First-principles data

We ran HISS on a neutral Se-on-Te antisite (site 1 of 3) in Pt3SSe2Te3 (Cm) (27-atom cell) and found that its D(E) averaged from about 0.4 eV below to about 0.4 eV above E_F is 0.147 states/eV per atom.
When PSc3Te (No. 11) is calculated with r2SCAN+SOC, the D(E) averaged from about 0.4 eV below to about 0.4 eV above E_F is 0.746 states/eV per atom.
We ran r2SCAN+D3(BJ)+SOC on a substitutional sulfur impurity at the phosphorus site (S_P) in BaPPd (No. 198) (1/16 substitution) and found that its D(E) averaged from about 0.4 eV below to about 0.4 eV above E_F is 0.412 states/eV per atom.
We ran LDA on AgF6TlV (No. 216) and found that its D(E) averaged from about 0.4 eV below to about 0.4 eV above E_F is 0.467 states/eV per atom, its spin polarization P close to the Fermi level is 99.59 % and its maximum local spin moment is 1.020 Bohr magnetons.
When a neutral interstitial boron atom (B_i) in MoPd6Zn (No. 123) (32 atoms per supercell) is calculated with AM05, the D(E) averaged from about 0.4 eV below to about 0.4 eV above E_F is 0.583 states/eV per atom.
When ordered RuCl2.5I0.5 (No. 38) is calculated with optB86b-vdW, the D(E) averaged from about 0.4 eV below to about 0.4 eV above E_F is 0.732 states/eV per atom.
When neutral yttrium on the indium site (Y_In) in AgInScY (No. 216) (32 atoms per supercell) is calculated with HSEsol, the D(E) averaged from about 0.4 eV below to about 0.4 eV above E_F is 0.634 states/eV per atom.
When ordered Hf0.5Ti1.5Al (No. 164) is calculated with HSE06, the D(E) averaged from about 0.4 eV below to about 0.4 eV above E_F is 0.699 states/eV per atom.
When a neutral hafnium vacancy (V_Hf) (11-fold site) in Hf6NiTe2 (No. 157) (27 atoms per supercell) is calculated with r2SCAN, the D(E) averaged from about 0.4 eV below to about 0.4 eV above E_F is 0.610 states/eV per atom.
We ran r2SCAN on a substitutional cadmium impurity at the indium site (Cd_In) in HfInMg2 (No. 123) (1/8 substitution) and found that its D(E) averaged from about 0.4 eV below to about 0.4 eV above E_F is 0.438 states/eV per atom.
When Al3LaSi (No. 107) is calculated with vdW-DF3-opt2, the D(E) averaged from about 0.4 eV below to about 0.4 eV above E_F is 0.459 states/eV per atom.
When Ag substituting for Rh (9-fold site) in ZrRhSn (P-62c) (1 in 12) is calculated with HSE06, the D(E) averaged from about 0.4 eV below to about 0.4 eV above E_F is 0.263 states/eV per atom.
When a substitutional germanium impurity at the carbon site (Ge_C) (site 5 of 8) in C2SiTa (No. 8) (1/24 substitution) is calculated with r2SCAN+SOC, the D(E) averaged from about 0.4 eV below to about 0.4 eV above E_F is 0.322 states/eV per atom.
We ran PBEsol on As substituting for V (12-fold site) in V3B2 (P4/mbm) (1 in 18) and found that its D(E) averaged from about 0.4 eV below to about 0.4 eV above E_F is 0.392 states/eV per atom.
We ran LDA on a neutral Ti vacancy (site 5 of 5) in Ti7WCu8 (Amm2) (32-atom cell) and found that its D(E) averaged from about 0.4 eV below to about 0.4 eV above E_F is 0.660 states/eV per atom.
When Nb2C (P-3m1) is calculated with r2SCAN+D3(BJ), the D(E) averaged from about 0.4 eV below to about 0.4 eV above E_F is 0.437 states/eV per atom.
When Fe substituting for Nb (site 2 of 2) in TaNb2MoS8 (P1) (1 in 4) is calculated with HSE06 (remark: doubtful: the cells may be in different spin or electronic states, so their differences needn't come from the stated change), the D(E) averaged from about 0.4 eV below to about 0.4 eV above E_F is 0.207 states/eV per atom.
We ran LAK on Si8Ta5Ti3 (No. 8) and found that its D(E) averaged from about 0.4 eV below to about 0.4 eV above E_F is 0.463 states/eV per atom.
We ran r2SCAN+D3(BJ) on Bi substituting for Ta (next to 4 Ta and 12 V) in HfTa3V8 (P3m1) (16.7% Bi) and found that its D(E) averaged from about 0.4 eV below to about 0.4 eV above E_F is 1.129 states/eV per atom.
When Co substituting for Ni in ZrNiCuZn (F-43m) (1 in 8) is calculated with r2SCAN+rVV10, the D(E) averaged from about 0.4 eV below to about 0.4 eV above E_F is 0.628 states/eV per atom, the spin polarization P close to the Fermi level is 1.65 %, the total magnetization of the cell is 0.691 Bohr magnetons and the maximum local spin moment is 1.603 Bohr magnetons.
When Cr2CuN (No. 59) is calculated with PBEsol (remark: doubtful: the average over energy may be far from the value at the Fermi level itself, and can even change the other way), the D(E) averaged from about 0.4 eV below to about 0.4 eV above E_F is 0.793 states/eV per atom.
We ran SCAN+rVV10 on Ag7Al3 (No. 1) and found that its D(E) averaged from about 0.4 eV below to about 0.4 eV above E_F is 0.251 states/eV per atom.
When Au3Ga4MgSr2 (No. 115) is calculated with r2SCAN-L, the D(E) averaged from about 0.4 eV below to about 0.4 eV above E_F is 0.482 states/eV per atom.
When Ca3Ir4Sn4 (No. 121) is calculated with BEEF-vdW, the D(E) averaged from about 0.4 eV below to about 0.4 eV above E_F is 0.474 states/eV per atom.